DFT results

| Crystal | Space group | Case | observed | Functional | Remark | Result |
|---|---|---|---|---|---|---|
| Ti3Si | P42/n | (110) surface | - | r2SCAN meta-GGA | - | surface energy 2.1 J/m2 |
| chalcopyrite silver thioaluminate | No. 122 | - | density 3.94 g/cm³ (chalcopyrite) | r2SCAN meta-GGA | - | density 3.90 g/cm³; energy above competing phases -80 meV/atom; cohesive energy 4.00 eV/atom |
| Gd7CoSc8O16 | R-3m | - | - | HSE06 hybrid DFT | - | density 5.42 g/cm³; energy above competing phases 291 meV/atom |
| Pr2NiIr3 | No. 166 | - | - | r2SCAN meta-GGA | 4f moments left out | net moment 0.0 μB/atom |